{"formula": "gas-phase conversion of MoO2(CH3O)Br to MoO2(CH3O)2 via protonolysis by CH3OH with release of HBr", "xc": "ωB97X-D3(BJ)", "S(products) − S(reactants) at 298 K and 1 bar [J/(mol K)]": -20.2, "reaction zero-point energy change ΔE_ZPE [kJ/mol]": -11.3}